Calculated properties

1. Co3ZnF8 in P2/m, uniaxially strained by +3% along [010], zero transverse strain: DFT-PBE average nearest-neighbor distance 2.039 Å, smallest first-neighbour distance of fluorine 2.031 Å, longest F bond length in the first coordination shell 2.122 Å
2. NbS2, 2D sheet, biaxial in-plane strain ε = +1.5%: DFT-PBEsol average nearest-neighbor distance 2.473 Å, thickness excluding van der Waals radii 3.083 Å, smallest first-neighbour distance of sulfur 2.473 Å, longest S bond length in the first coordination shell 2.473 Å
3. NiAg2Hg in C2/m, +1.6% biaxial strain in the (100) plane, other dimensions held: DFT-PBE average nearest-neighbor distance 2.753 Å, smallest first-neighbour distance of mercury 2.845 Å, longest Hg bond length in the first coordination shell 3.032 Å
4. MnO in I-4m2, lattice parameters set to CoO values: DFT-PBE average nearest-neighbor distance 1.944 Å, mean Mn-site bond distance (CN = 4) 1.944 Å
5. MnNbAs2 in P-3m1, +2% biaxial strain in the (0001) plane, other dimensions held: DFT-PBEsol average nearest-neighbor distance 2.506 Å, smallest first-neighbour distance of manganese 2.461 Å, longest Mn bond length in the first coordination shell 2.461 Å
6. YAl3InN5 in Imm2, on the lattice of YSc3InN5: DFT-r2SCAN average nearest-neighbor distance 2.183 Å, mean Al-site bond distance (CN = 6) 2.229 Å
7. MoTe2, 2D sheet, biaxial in-plane strain ε = -0.5%: DFT-PBE average nearest-neighbor distance 2.739 Å, thickness excluding van der Waals radii 3.638 Å, smallest first-neighbour distance of molybdenum 2.739 Å, longest Mo bond length in the first coordination shell 2.739 Å
8. CsAuBr3 in I4/mmm, lattice parameters set to CsAuI3 values: DFT-r2SCAN average nearest-neighbor distance 2.814 Å, average first-shell bond length around the Br site 2.462 Å